θ-Al2O3 in C2/m, #12, Pt in an interstitial position, in the lowest form on its migration path
functional: hybrid DFT (HSE06)
remark: not checked against measurements
lowest principal value of the force dipole tensor at defect charge q = 0 (positive when it dilates the crystal): 16.6 eV
intermediate principal elastic dipole component, charge 0 (sign convention: positive = expansive): 25.5 eV
largest principal value of the elastic dipole tensor in charge state 0 (positive for lattice expansion): 31.7 eV